We ran rev-vdW-DF2//r2SCAN+rVV10 on AsH3 adsorbed on H-covered Si0.5Ge0.5(100)-(2×1) in which both atoms of every dimer carry one H each (in-plane cell area 1.22 nm²) (remark: not checked against measurements; one random arrangement of the alloy) and found that its ΔE_ads for the molecularly adsorbed state (negative = stable) is -0.21 eV.
When the reaction C2H2* → 2 CH* on Si-terminated MnP-type RhSi(011) (axes b < a < c) is calculated with RPBE//rev-vdW-DF2 (remark: not checked against measurements), the Δ_rE for separately adsorbed species is 1.66 eV.
We ran r2SCAN+rVV10//rev-vdW-DF2 on the reaction N2* → 2 N* on Ir(111) (remark: not checked against measurements) and found that its Δ_rE for separately adsorbed species is -0.17 eV.
When tetrakis(ethylmethylamido)hafnium adsorbed on a full inhibitor layer of acetylacetone (enol) (bound by Hacac + OH* → C5H7O2* + H2O; 3.3 per nm²), less one molecule per cell, on amorphous HfO2 with 6.7 OH per 100 Å² of surface (in-plane cell area 1.19 nm²) is calculated with r2SCAN+rVV10 (remark: not checked against measurements; crowded by its periodic images; one patch of a glass that a learned potential made), the ΔE_ads for the molecularly adsorbed state (negative = stable) is -0.97 eV.